Calculated properties

Crystal  Space group  System  Functional  Result
InSn  P-6m2  -  LDA  density of states within about 0.2 eV of the Fermi level 0.475 states/eV per atom; mean Fermi velocity 12.75 10⁵ m/s
PtY₂Te  R3m, No. 160  -  HSE06  density of states within about 0.2 eV of the Fermi level 0.251 states/eV per atom; mean Fermi velocity 4.261 10⁵ m/s
CuIn  I4/m  (100) surface, 9.4 Å film  r²SCAN+SOC  density of states within about 0.2 eV of the Fermi level 0.456 states/eV per atom
MnPdSrGe₂  I4̄m2, No. 119  -  r²SCAN-L  density of states within about 0.2 eV of the Fermi level 0.427 states/eV per atom; spin polarisation near the Fermi level 30.02 %; largest spin moment on one atom 3.432 μB